Computed values

We ran DFT (r2SCAN) on pyrochlore Cd₂Os₂O₇ and found that its mean phonon frequency (Cd) is 114 cm-1, its mean phonon frequency (Os) is 200 cm-1 and its mean phonon frequency (O) is 430 cm-1. When MgSbF₆ (space group R3̄) is calculated with DFT (r2SCAN), the mean phonon frequency (Mg) is 328 cm-1, the mean phonon frequency (Sb) is 187 cm-1 and the mean phonon frequency (F) is 251 cm-1.